Task: estimate the r2SCANh result for Zr4Au4AlGa3 (space group P-43m) (uniaxial strain ε = +3% along [001]).
Answer: calculated band gap 1.06 eV

Q: What does DFT (LDA) give for Ga4NbSe8 (space group C2/m)?
A: The density of states within about 0.4 eV of the Fermi level is 0.239 states/eV per atom.

Q: What does PET-MAD-S 1.6 (machine-learned potential) give for In3Al3N5Sb (space group P3m1) (remark: without LO-TO splitting)?
A: The top optical phonon is 769 cm⁻¹.

Task: estimate the DFT-r2SCAN result for YTiTaO6 (space group P-31c).
Answer: volume 12.5 Å³ per atom

Q: What does DFT-r2SCAN give for Ba4PbBr10 (space group I4/m)?
A: The volume is 37.3 Å³ per atom.

Task: estimate the DFT-PBEsol result for MgCdSSe (space group R3m) (+0.75% uniaxial strain along [0001]).
Answer: calculated band gap 1.15 eV

Q: What does DFT-PBEsol give for Nb7Co6 (space group R-3m) (+1.5% uniaxial strain along [11-20])?
A: The volume is 13.9 Å³ per atom.

Q: What does PET-MAD-S 1.6+D3(BJ) (machine-learned potential) give for SnPt2Se6 (space group C2/m) (remark: without LO-TO splitting)?
A: The top optical phonon is 220 cm⁻¹.

Task: estimate the DFT-r2SCAN result for Ag4TeS5 (space group I4/m).
Answer: calculated band gap 0.00 eV

Q: What does DFT (LDA) give for CrB3 (space group R-3m)?
A: The density of states within about 0.2 eV of the Fermi level is 0.174 states/eV per atom.

Q: What does MN15-L give for hexagonal tungsten monocarbide (uniaxial strain ε = -2.4% along [1-100])?
A: The density of states within about 0.2 eV of the Fermi level is 0.118 states/eV per atom.

Task: estimate the PET-OMAD-S (machine-learned potential) result for θ-Al2Cu (-2.25% [100] uniaxial strain, lateral dimensions fixed).
Answer: energy relative to the unstrained cell 3.558 meV/atom and uniaxial stress, positive in tension -3.579 GPa